DFT results

compound	space group	functional	calculated band gap [eV]	experimental value
calcium zinc tin oxide Ca₈Zn₇SnO₁₆	Cm, no. 8	r2SCANh	2.1	-
Ba2Y2Zn8O13	Cm	HSE	3.2	-
Sc₁₆Ge₁₅MoO₅₆	C2/m, no. 12	HSE	2.1	-
YAuTe2	Cm	r²SCAN	0.4	-
intermetallic LaCu	Pnma, no. 62	r²SCAN	0.0	-
Cu8Mg16In7TaSe32	P1	r2SCAN+rVV10	0.0	-
WPd4	R-3m	r²SCAN	0.0	-
zircon-type NbBO₄	-	DD-r2SCANH with spin-orbit coupling	4.7	-
CuAlTe2	I-42d	GGA-PBEsol	1.1	band gap 2.06 eV (approximate)
lithium thallium niobium oxide Li₂₃TlNb₈O₃₂	Cm, no. 8	HSE	3.5	-
Y3VO6	R-3	r²SCAN	0.9	-
Cu₂ZnSiTe₂Se₂	Fmm2, no. 42	HSE	0.9	-